Computed values

With transition-state theory on rev-vdW-DF2//r2SCAN+rVV10, we obtain for the reaction C6H4N3* + H* → benzotriazole at a full inhibitor layer of benzotriazole (bound by benzotriazole + OH* → C6H4N3* + H2O; 4.2 per nm²) on a-HfO2 slab with 6.7 surface OH per nm² (A = 1.19 nm² per cell) (remark: r2SCAN+rVV10 missed its lab check on layers' densities and losses; one patch of a glass that a learned potential made; the loss may only thin the layer) a log10 of the net rate per site in s⁻¹ at 150 °C, ignoring competing reactions of 4.0, a log10 of the net rate per site in s⁻¹ at 250 °C, ignoring competing reactions of 6.5, a log10 of the net rate per site in s⁻¹ at 350 °C, ignoring competing reactions of 8.2 and a log10 of the net rate per site in s⁻¹ at 450 °C, ignoring competing reactions of 9.3.